Sn2B2O3Te2 in P3 by r2SCAN+rVV10 -> net magnetic moment 0.00 μB/atom
tetragonal CaGd₂H₆ in I4/mmm by r2SCAN -> net magnetic moment 1.64 μB/atom
LiMnCrF6 in P42nm, element: Mn by r2SCAN+U+V (U and V by linear response) -> largest moment of an atom by r2SCAN+U+V 4.26 μB
orthorhombic K₂Cu₂TiSe₄ in P222 by HSE06 -> computed least direct gap 2.19 eV
hexagonal Zr₂CAs in P6₃/mmc by r2SCAN -> formation energy -1.14 eV/atom
BeCdP2Se in P21/c by PBE -> formation energy -0.27 eV/atom
BaP2N4 in F-43m by r2SCAN -> shear modulus 112.8 GPa, Young's modulus 283 GPa
rhombohedral SrMg₄S₅ in R3̄m by r2SCAN -> formation energy -1.78 eV/atom
hexagonal Li₃Ge in P6₃/mmc by PBE -> density 2.27 g/cm³, energy above competing phases 85 meV/atom, cohesive energy 2.41 eV/atom, states at Fermi level 0.50 per eV per atom
MnCN2 in Fdd2 by r2SCAN -> formation energy -0.23 eV/atom
monoclinic Y₃BiSe₂S₄ in P2₁/m by r2SCAN+D4 -> formation energy -1.83 eV/atom
CrNiSb2 in P-3m1 by r2SCAN -> computed band gap 0.00 eV